[r²SCAN+D3(BJ)] orthorhombic CuSrO2, substitutional Mg on the Cu site, 1 in 8: DOS near E_F (about ±0.4 eV) = 0.208 states/eV per atom
[r2SCAN meta-GGA] SnHf5Sb2 in C2/c, substitutional Ge on the Sn site, 1 in 4: DOS near E_F (about ±0.4 eV) = 0.629 states/eV per atom
[HSE06 hybrid DFT] Al3AgNi2 in P4/mmm, neutral N interstitial, 24-atom cell: DOS near E_F (about ±0.4 eV) = 0.287 states/eV per atom
[DFT-LDA] TiW2NbSe8 in P-6m2, neutral Nb-on-W antisite, 36-atom cell: DOS near E_F (about ±0.4 eV) = 0.485 states/eV per atom
[HSE06 hybrid DFT] aluminium, substitutional Ta dopant, 1.85% Ta (remark: doubtful: the k-mesh, or the interpolation on it, may be too coarse): DOS near E_F (about ±0.4 eV) = 0.324 states/eV per atom
[DFT (PBEsol)] ZrNi2Si2 in I4/mmm, Co substituting for Si, 1 in 10: DOS near E_F (about ±0.4 eV) = 0.669 states/eV per atom
[rev-vdW-DF2] TaTiC2 in P4/mmm (remark: doubtful): DOS near E_F (about ±0.4 eV) = 0.270 states/eV per atom
[rVV10] Ti2W2AlC3 in P-6m2, N substituting for C (next to 6 Ti), 16.7% N: DOS near E_F (about ±0.4 eV) = 0.526 states/eV per atom
[rVV10] C15 Pt2Pu, substitutional Co on the Pt site, 1 in 16 (remark: doubtful): DOS near E_F (about ±0.4 eV) = 2.123 states/eV per atom, electron spin polarization in an energy window around E_F = 78.18 %, net magnetic moment of the simulation cell (spin only) = 40.44 Bohr magnetons, largest atomic spin magnetic moment = 4.997 Bohr magnetons
[DFT (PBEsol)] Mo5W5Ge6 in P1, neutral W on the Mo site (6-fold site), 32-atom cell: DOS near E_F (about ±0.4 eV) = 0.644 states/eV per atom
[DFT (PBEsol)] RhMoNb14 in P4/mmm, neutral vacancy on the Nb sublattice (site 1 of 5), 32-atom cell: DOS near E_F (about ±0.4 eV) = 1.095 states/eV per atom
[r²SCAN+rVV10] ReW3S4Se4 in Pmm2, neutral S on the Se site (site 2 of 2), 24-atom cell: DOS near E_F (about ±0.4 eV) = 0.187 states/eV per atom, electron spin polarization in an energy window around E_F = 11.73 %, net magnetic moment of the simulation cell (spin only) = 1.009 Bohr magnetons, largest atomic spin magnetic moment = 0.367 Bohr magnetons